sX-LDA run on Cd₂S₂TeZn (Imm2), (100) surface plane, film thickness 6.2 Å (remark: doubtful: the cells may differ in a second way, such as a distortion that only some of them made, so their differences needn't come from the stated change) finished: electron affinity (EA) = 4.0 eV
r2SCAN run on Bi₂CuY (P4/nmm), (100) surface plane, film thickness 4.5 Å finished: electron affinity (EA) = 4.0 eV
HSE06 run on GeN₂Sr (P2₁/c), (001) surface plane, film thickness 7.9 Å finished: electron affinity (EA) = 1.5 eV
PBEsol run on rock-salt SnTe (Fm3̄m), (112̄0) surface plane, film thickness 8.9 Å finished: electron affinity (EA) = 4.0 eV; vs expt.: SnTe (Fm-3m): electron affinity 4.2 eV (8e+20 carriers per cm³, from Al-Al2O3-SnTe junction, tunnelling)
HSE06 run on BiIn (P6₃mc), (112̄0) surface plane, film thickness 4.7 Å finished: electron affinity (EA) = 3.2 eV
HSE06 run on Cd₂Mg₂S₅Zn (Cm), (010) surface plane, film thickness 6.0 Å finished: electron affinity (EA) = 3.2 eV
r2SCAN+rVV10 run on PbSSnTe (Cm), (010) surface plane, film thickness 10.7 Å finished: electron affinity (EA) = 3.9 eV
HSE06 run on SSe₃Zr₂, sheet (remark: doubtful) finished: electron affinity (EA) = 5.0 eV
rev-vdW-DF2 run on InS₄Tl₅ (C2/m), sheet, layer count 1 finished: electron affinity (EA) = 4.0 eV
LDA run on Al₃GaInP₅ (R3m), (112̄0) surface plane, film thickness 3.9 Å finished: electron affinity (EA) = 3.7 eV
TASK run on CuInS₃Sr (P2₁/m), (010) surface plane, film thickness 7.8 Å finished: electron affinity (EA) = 2.3 eV
WC run on FTl (Pmmn), (010) surface plane, film thickness 4.4 Å finished: electron affinity (EA) = 2.0 eV
r2SCAN run on InGa3Se4, sheet (remark: doubtful) finished: electron affinity (EA) = 4.0 eV
PBEsol+SOC run on GdVO4 (I41/amd), (100) surface, 3.6 Å film finished: electron affinity (EA) = 4.0 eV
HSE06+D3 run on HfPt₂S₃Se₃ (Cm), sheet, number of layers: 3 (remark: doubtful) finished: electron affinity (EA) = 5.0 eV
HSE06+D3(BJ) run on Sn3Ge2S5Se5 (Cm), sheet, 1 layer (remark: doubtful) finished: electron affinity (EA) = 5.2 eV
PBEsol run on BGeNaO₄ (I4̄), (100) surface plane, film thickness 9.6 Å finished: electron affinity (EA) = 4.3 eV
PBEsol+D3(BJ) run on Br₂ClCs₃ (P3̄m1), (101̄0) surface plane, film thickness 4.3 Å finished: electron affinity (EA) = 0.7 eV
optB86b-vdW run on Bi₂GeS₄ (R3̄m), sheet, number of layers: 2 finished: electron affinity (EA) = 5.3 eV
optB88-vdW run on Hg3Zn2Te5 (Imm2), (100) surface, 8.9 Å film finished: electron affinity (EA) = 4.0 eV
HSE06 run on RbSb (P2₁2₁2₁), (001) surface plane, film thickness 6.4 Å finished: electron affinity (EA) = 1.2 eV
r2SCAN run on Hg₂Se₃Te₂Zn₃ (Cm), (010) surface plane, film thickness 6.3 Å finished: electron affinity (EA) = 3.9 eV
PBEsol run on InAl2NP2 (Imm2), (100) surface, 7.5 Å film finished: electron affinity (EA) = 4.0 eV
r2SCAN+rVV10 run on PbSe₂Zn (P6₃mc), sheet, layer count 1 (remark: doubtful) finished: electron affinity (EA) = 2.5 eV